Simulation summary

At the HSE06 level, AlSiCN (space group P3m1) shows a theoretical band gap of 4.41 eV. According to HSE06, Tl2Cu2MnS4 (space group C2/m) has a theoretical band gap of 0.00 eV. At the HSE06 level, Ag2PO4 (space group Fddd) shows a theoretical band gap of 0.00 eV. At the r²SCAN+rVV10 level, Hg3UCl6 (space group C2/c) shows a theoretical band gap of 0.00 eV. According to HSE06, Hg2SnI2 (space group Cmmm) has a theoretical band gap of 0.00 eV. At the r2SCAN level, Ti4MnBe3 (space group P4/mmm) shows a theoretical band gap of 0.00 eV. At the r²SCAN+rVV10 level, Tl3Pr3HfS8 (space group R-3m) (remark: 4f levels left out) shows a theoretical band gap of 1.20 eV. According to HSE06, Mg2Ni2Ta2O9 (space group P-3c1) has a theoretical band gap of 5.09 eV. At the HSE06 level, Na4MgCdPb2 (space group P-6m2) shows a theoretical band gap of 0.00 eV. At the HSE06 level, TcSO6F (space group P2_1/c) shows a theoretical band gap of 4.37 eV. According to HSE06, Mg3PuZr2N6 (space group C2/m) has a theoretical band gap of 1.75 eV. At the r²SCAN+rVV10 level, Cs4Au6Se5 (space group P31m) shows a theoretical band gap of 2.39 eV.